compound	case	theory	remark	ΔBE(Ga 2p) relative to the Ga mean in the defect-free film [eV]
amorphous indium-gallium oxide (1:5 In:Ga)	Ga atom (with a share of the trapped electrons; neighbours O at 1.90, 1.96 and 2.08 Å; nearest metal In at 2.66 Å; 1.69 Å from the defect) at an O vacancy holding one H (charge -1; as H on metal; the missing O was bonded to 1 In and 2 Ga; nearest metals Ga at 1.7 Å, In at 1.9 Å, Ga at 2.1 Å, Ga at 3.1 Å and Ga at 3.6 Å)	LAK ΔSCF on r²SCAN geometries	not checked against measurements; a learned potential made the glass; metals trap two of the electrons, and in HSE06 such forms are almost never as stable as charge +1; without the cell's charged background, about 0.2 eV higher per unit of positive charge	-0.16